DFT results

According to PBEsol on rescaled r2SCAN geometries, a free-standing [100] NW (diameter 1.3 nm) of ScAl<sub>3</sub> (Pm-3m, cubic) (32 atoms per unit cell, composition Al<sub>24</sub>Sc<sub>8</sub>) has a density of states at the Fermi level of 0.347 states/(eV atom). According to detailed balance with unit sticking on rev-vdW-DF2, Al(CH<sub>3</sub>)I<sub>2</sub>/γ-TiAl(110) (Al-terminated) (remark: this method missed its lab check on binding energies; some starts fell apart, so it may be short-lived) has a log10 of the desorption rate constant in s⁻¹ (200 °C) of -2.1, a log10 of the desorption rate constant in s⁻¹ (300 °C) of 1.3 and a log10 of the desorption rate constant in s⁻¹ (400 °C) of 3.6. At the r2SCAN+rVV10 level, wurtzite GaN with B on 8.33% of the cation sites ((0001) film at +1% biaxial strain, one quasi-random Ga44B4N48 cell, uniform polarization reversal through the layered hexagonal structure) shows a volume per cation site (at the transition state) of 21.94 Å³, a c/a ratio (at the transition state) of 1.611 and a computed band gap (at the transition state) of 2.56 eV. According to ωB97X-D3(BJ), gaseous Fe(NO) (name: nitrosyliron) (remark: a ground state's spin is unsure) has a Hirshfeld charge on the Fe atom of 0.20 e, a Hirshfeld charge on the nitrosyl ligand of -0.20 e, a Hirshfeld spin population on the Fe atom of 4.33 and a Hirshfeld spin population on the nitrosyl ligand of -1.33. At the rev-vdW-DF2//r2SCAN+rVV10 level, the reaction Co* + 2 Cl* + PEt3(g) → Co vacancy + CoCl2(PEt3)(g) at a top Co atom (originally bonded to 5 Cl) on (10-14)-oriented CoCl<sub>2</sub> surface (surface unit cell of 1.49 nm²) (remark: not checked against measurements; another spin state is close in energy; its electronic state is in doubt) shows an overall reaction energy per atom removed of 0.56 eV. At the HSE06 on r2SCAN geometries level, InGaZnO4 (R3m) with Ta on 11.1% of the In sites (1.4×10²¹ cm⁻³) (crystal with Ga and Zn in separate layers, periodic array of neutral dopants, at the undoped r2SCAN lattice, no spin-orbit coupling) (remark: not checked against measurements) shows a Fermi level above the conduction band edge (undoped host with as many electrons in rigid bands) of 1.896 eV and a density of states at the Fermi level (undoped host with as many electrons in rigid bands) of 3e+21 per eV per cm³. According to DFT-HSE06, a pair made of a B vacancy and C substituting for B in zinc-blende BN (most stable configuration of each charge state) (remark: not checked against measurements) has a relaxation volume (charge -2, Fermi level at the valence band top) of 1.3 Å³, a relaxation volume (charge -2, Fermi level at the conduction band bottom) of 0.2 Å³, a slope of the formation energy with tensile biaxial strain in the (001) plane (charge -2, Fermi level at the valence band top, minimum over orientations) of -77 meV/%, a slope of the formation energy with tensile biaxial strain in the (001) plane (charge -2, Fermi level at the valence band top, maximum over orientations) of -39 meV/%, a slope of the formation energy with tensile strain under uniaxial stress along [110] (charge -2, Fermi level at the valence band top, minimum over orientations) of -50 meV/% and a slope of the formation energy with tensile strain under uniaxial stress along [110] (charge -2, Fermi level at the valence band top, maximum over orientations) of -19 meV/%. According to r2SCAN-D4//ωB97X-D3(BJ), the gas-phase dissociative ionization e⁻ + IrF2Cl2 → IrFCl2 + F⁺ + 2 e⁻ (remark: not checked against measurements) has a thermochemical threshold energy at 0 K of 21.33 eV. At the PBE0-D3(BJ)/SMD//B3LYP-D4 with no outer waters level, the aqueous conversion of [La(C3H2O4)(H2O)8]⁺ (capped square antiprismatic, singlet, ligand bound by 1 carboxyl O) to [La(C3H2O4)(H2O)6]⁺ (square antiprismatic, singlet, ligand bound by 2 carboxyl O) (balanced by liquid water; ligand, in any protonation state: malonate) (remark: not checked against measurements) shows a standard Gibbs energy change at 25 °C of -10.6 kJ/mol. According to ωB97X-D3(BJ), gaseous Co(PF3)3⁺ (triplet, cation of: tris(trifluorophosphine)cobalt) has a zero-point energy of 0.879 eV. According to HSE06 + Boltzmann transport with a constant mean free path, L21 InNi<sub>2</sub>Sc (r2SCAN lattice parameters and atomic positions) (remark: the same calculation in r2SCAN missed its lab check) has an ordinary weak-field Hall coefficient at 295 K (negative if electron-like) of 0.881 ×10⁻¹⁰ m³/C. According to optB88-vdW//rev-vdW-DF2, AlBr<sub>3</sub>(a) → AlBr<sub>2</sub>(a) + Br(a) on the W(110) facet (remark: this method puts whole depositions too far uphill; a pose with a barely broken bond is lower; a bond is so stretched that an adsorbate may be little more than its pieces) has a reaction energy (each species adsorbed separately) of -0.67 eV. At the r2SCAN+rVV10//rev-vdW-DF2 level, solid C10H24Cl2GeN6 (SMILES CN(C)C(=[N][Ge]([Cl])([Cl])[N]=C(N(C)C)N(C)C)N(C)C) (molecular solid, space group: P21/c, formula units per primitive cell: 4) (remark: the same calculation in rev-vdW-DF2 missed its lab check on differences between like compounds) shows a static sublimation energy (no vibrations) of 143.5 kJ/mol and a sublimation enthalpy at 298 K (estimated as the static energy minus 2RT) of 138.6 kJ/mol. According to DFT-PBEsol, C substituting for Si in TiSi<sub>2</sub> (Fddd, orthorhombic) (a < b < c) (remark: not checked against measurements) has a formation energy relative to that of C's most stable site (extreme Ti-rich limit, where a native defect costs no energy) of 0.34 eV, a formation energy relative to that of C's most stable site (extreme Si-rich limit, where a native defect costs no energy) of 2.11 eV and a formation energy relative to that of C's most stable site (chemical potentials midway between their two extremes) of 1.23 eV. According to rev-vdW-DF2, Mo(PF3)2 adsorbed on Mo/N-terminated β-Mo2N(001) (remark: some starts fell apart, so it may be short-lived) has a shortest bond from adsorbate Mo to surface N of 2.10 Å, a shortest bond from adsorbate Mo to surface Mo of 2.28 Å, a shortest bond from adsorbate F to surface Mo of 2.31 Å, a Mo-P bond length within the adsorbate of 2.30 Å and a longest F-P bond length within the adsorbate of 1.70 Å. At the ωB97M-V//ωB97X-D3(BJ) level, the gas-phase dissociative ionization e⁻ + Si(SiMe3)Cl2 → SiCl2 + SiMe3⁺ + 2 e⁻ (remark: not checked against measurements) shows a thermochemical threshold energy at 0 K of 7.74 eV.